Q: What does PBEsol on HSE06 geometries give for the zirconium-copper pair (Zr_Hf–Cu_i) in monoclinic HfO2 (charge 0, spin 1/2, about C1 symmetry, nucleus: Hf with 7 O at 2.07 to 2.27 Å and 1 Cu at 2.72 Å, 3.39 Å from the atom with the most spin) (remark: this charge is never the stable one)?
A: The site spin magnetisation (Voronoi-cell integration) is 0.074 electrons.

Task: estimate the DD-PBE0 on HSE06 geometries result for Si on Al's site next to interstitial N in wurtzite AlN (P63mc) (charge +1, spin 1/2, about Cs symmetry, nucleus: Al with 4 N at 1.87 to 1.89 Å, 4.21 Å from the atom with the most spin, mean of 2 alike).
Answer: site spin magnetisation (Voronoi-cell integration) 0.002 electrons

Task: estimate the PBEsol on HSE06 geometries result for the lanthanum-phosphorus pair (LaHf–PSi) in HfSiO4 (I4_1/amd, #141) (charge -1, spin 1/2, about C1 symmetry, nucleus: P with 4 O at 1.58 to 1.68 Å, part of the defect and with the most spin) (remark: this charge is never the stable one).
Answer: site spin magnetisation (Voronoi-cell integration) 0.448 electrons

Task: estimate the DD-PBE0 on HSE06 geometries result for the gold-bismuth pair (AuSi–BiSi) in diamond cubic Si (charge -1, spin 1/2, about C1 symmetry, nucleus: Si with 4 Si at 2.32 to 2.36 Å, 6.08 Å from the atom with the most spin).
Answer: site spin magnetisation (Voronoi-cell integration) 0.020 electrons

Task: estimate the DD-PBE0 on HSE06 geometries result for technetium on the zirconium site (TcZr) in m-ZrO2 (charge 0, spin 3/2, about C1 symmetry, nucleus: Tc with 6 O at 1.94 to 2.16 Å, part of the defect and with the most spin).
Answer: site spin magnetisation (Voronoi-cell integration) 2.425 electrons

Q: What does r2SCAN on HSE06 geometries give for iridium on the silicon site (IrSi) in 3C-SiC (F-43m, #216) (3C polytype, charge 0, spin 1/2, about Cs symmetry, nucleus: C with 4 Si at 1.88 to 1.89 Å, 4.77 Å from the atom with the most spin, mean of 2 alike, the highest in isotropic coupling's size of 4 such) (remark: probably depends on the cell's size)?
A: The site spin magnetisation (Voronoi-cell integration) is 0.009 electrons.

Q: What does PBEsol on HSE06 geometries give for Al on Sn's site next to Al on Sn's site in rutile SnO2 (P42/mnm) (charge -1, spin 1/2, about Cs symmetry, nucleus: Sn with 6 O at 2.05 to 2.10 Å, 4.69 Å from the atom with the most spin, mean of 2 alike)?
A: The site spin magnetisation (Voronoi-cell integration) is 0.000 electrons.

Task: estimate the r2SCAN on HSE06 geometries result for the fluorine-fluorine pair (FN–FN) in wurtzite GaN (P6_3mc, #186) (charge +1, spin 1/2, about C1 symmetry, nucleus: F with 2 Ga at 1.94 to 2.02 Å and 1 F at 2.22 Å, part of the defect, 4.18 Å from the atom with the most spin) (remark: this charge is never the stable one).
Answer: site spin magnetisation (Voronoi-cell integration) 0.001 electrons

Task: estimate the r2SCAN on HSE06 geometries result for the chlorine-zinc pair (ClO–ZnAl) in α-Al2O3 (charge +1, spin 1/2, about C1 symmetry, nucleus: Cl with 3 Al at 2.14 to 2.25 Å and 1 Zn at 2.41 Å, part of the defect, 2.7 Å from the atom with the most spin).
Answer: site spin magnetisation (Voronoi-cell integration) 0.008 electrons

Q: What does r2SCAN on HSE06 geometries give for the arsenic-boron pair (AsGa–BGa) in ZB GaAs (charge +1, spin 1/2, about Cs symmetry, nucleus: Ga with 4 As at 2.45 to 2.46 Å, 10.52 Å from the atom with the most spin)?
A: The site spin magnetisation (Voronoi-cell integration) is 0.010 electrons.

Q: What does r2SCAN on HSE06 geometries give for the nitrogen-tungsten pair (NO–WHf) in HfZrO4 (Pc, #7) (polar orthorhombic phase, Hf and Zr in alternate (001) planes, charge 0, spin 1/2, on the O site with 2 Hf and 1 Zr at a mean 2.11 Å, about C1 symmetry, nucleus: O with 1 Hf at 2.02 Å and 2 Zr at 2.03 to 2.14 Å, 2.77 Å from the atom with the most spin)?
A: The site spin magnetisation (Voronoi-cell integration) is 0.024 electrons.

Q: What does DFT-HSE06 give for the carbon-germanium pair (CSi–GeSi) in β-Si3N4 (P6_3/m, #176) (charge +1, spin 1/2, about C1 symmetry, nucleus: Si with 4 N at 1.73 Å, 1.73 Å from the atom with the most spin)?
A: The site spin magnetisation (Voronoi-cell integration) is 0.007 electrons, the PAW-sphere s spin population of the atom is -0.004 electrons, the spin-up minus spin-down p occupation in the atom's PAW sphere is -0.006 electrons and the integrated d spin density inside the atomic PAW sphere is 0.009 electrons.

Task: estimate the r2SCAN on HSE06 geometries result for C on N's site next to C on N's site in Si2N2O (Cmc21) (charge 0, spin 1, about C1 symmetry, nucleus: Si with 1 O at 1.62 Å, 1 N at 1.72 Å and 2 C at 1.81 to 1.82 Å, 1.82 Å from the atom with the most spin).
Answer: site spin magnetisation (Voronoi-cell integration) 0.025 electrons

Task: estimate the DD-PBE0 on HSE06 geometries result for cobalt on the titanium site (CoTi) in anatase TiO2 (charge -1, spin 2, about Cs symmetry, nucleus: Ti with 6 O at 1.87 to 2.00 Å, 3.78 Å from the atom with the most spin).
Answer: site spin magnetisation (Voronoi-cell integration) 0.019 electrons

Task: estimate the PBEsol on HSE06 geometries result for copper on the gallium site (CuGa) in zincblende GaP (charge 0, spin 1, about C3v symmetry, nucleus: Ga with 4 P at 2.36 to 2.38 Å, 3.81 Å from the atom with the most spin, mean of 6 alike) (remark: sensitive to the k-mesh).
Answer: site spin magnetisation (Voronoi-cell integration) 0.016 electrons

Q: What does DD-PBE0 on HSE06 geometries give for Si on P's site in zinc-blende InP (F-43m) (charge 0, spin 1/2, about Cs symmetry, nucleus: In with 1 Si at 2.55 Å and 3 P at 2.57 Å, 2.55 Å from the atom with the most spin) (remark: sensitive to the k-mesh)?
A: The site spin magnetisation (Voronoi-cell integration) is -0.001 electrons.

Q: What does r2SCAN on HSE06 geometries give for Co on La's site in hexagonal La2O3 (P-3m1) (charge +2, spin 3, about Cs symmetry, nucleus: La with 7 O at 2.32 to 2.77 Å, 3.38 Å from the atom with the most spin, mean of 2 alike) (remark: a lower, rearranged state exists)?
A: The site spin magnetisation (Voronoi-cell integration) is 0.001 electrons.

Task: estimate the PBEsol on HSE06 geometries result for the fluorine-lanthanum pair (FO–LaZr) in ZrSiO4 (I4_1/amd, #141) (charge +1, spin 1/2, about C1 symmetry, nucleus: Si with 4 O at 1.61 to 1.66 Å, 2.87 Å from the atom with the most spin) (remark: the defect's images may have set the spin's place).
Answer: site spin magnetisation (Voronoi-cell integration) -0.002 electrons

Q: What does PBEsol on HSE06 geometries give for the vacancy-hydrogen pair (V_Ge–H_i) in alpha-Ge (at the measured lattice, charge 0, spin 1/2, about Cs symmetry, nucleus: Ge with 3 Ge at 2.46 to 2.55 Å and 1 H at 2.72 Å, 3.57 Å from the atom with the most spin, mean of 2 alike) (remark: probably depends on the cell's size; sensitive to the k-mesh)?
A: The site spin magnetisation (Voronoi-cell integration) is 0.039 electrons.

Q: What does DFT-HSE06 give for the boron-zirconium pair (BSi–ZrSi) in alpha-quartz SiO2 (P3_221, #154) (charge 0, spin 1/2, about C1 symmetry, nucleus: Si with 4 O at 1.60 to 1.62 Å, 3.32 Å from the atom with the most spin)?
A: The site spin magnetisation (Voronoi-cell integration) is 0.000 electrons.

Q: What does DD-PBE0 on HSE06 geometries give for the calcium-nitrogen pair (CaY–NO) in cubic Y2O3 (Ia-3, #206) (charge +1, spin 1/2, on the Y site with 6 O at a mean 2.28 Å, about C1 symmetry, nucleus: Y with 6 O at 2.24 to 2.35 Å, 5.01 Å from the atom with the most spin)?
A: The site spin magnetisation (Voronoi-cell integration) is 0.001 electrons.

Task: estimate the DFT-HSE06 result for vanadium (V, which isn't a vacancy) on In's site in bixbyite In2O3 (Ia-3) (charge +1, spin 1/2, on the In site with 6 O at a mean 2.19 Å, about C2 symmetry, nucleus: V with 6 O at 1.88 to 2.19 Å, part of the defect and with the most spin).
Answer: site spin magnetisation (Voronoi-cell integration) 1.005 electrons, PAW-sphere s spin population of the atom 0.007 electrons, spin-up minus spin-down p occupation in the atom's PAW sphere 0.008 electrons and integrated d spin density inside the atomic PAW sphere 0.983 electrons

Task: estimate the PBEsol on HSE06 geometries result for Cu on Ge's site in rutile GeO2 (P42/mnm) (charge +1, spin 2, about C2v symmetry, nucleus: Cu with 6 O at 1.90 to 1.98 Å, part of the defect and with the most spin) (remark: not a gapped ground state in this method).
Answer: site spin magnetisation (Voronoi-cell integration) 0.989 electrons